First-principles data

Ni2Si (Pnma), Co on Ni's site, the 4c Ni site whose nearest neighbor is Si at 2.29 Å; r2SCAN meta-GGA (remark: not checked against measurements); formation energy relative to that of Co's most stable site (extreme Ni-rich limit, where a native defect costs no energy): 0.20 eV; formation energy relative to that of Co's most stable site (extreme Si-rich limit, where a native defect costs no energy): 0.00 eV; formation energy relative to that of Co's most stable site (chemical potentials midway between their two extremes): 0.00 eV
cubic IrAl (Pm-3m), Ir-site Co; DFT (PBEsol) (remark: not checked against measurements); formation energy relative to that of Co's most stable site (extreme Ir-rich limit, where a native defect costs no energy): 0.00 eV; formation energy relative to that of Co's most stable site (extreme Al-rich limit, where a native defect costs no energy): 0.00 eV; formation energy relative to that of Co's most stable site (chemical potentials midway between their two extremes): 0.00 eV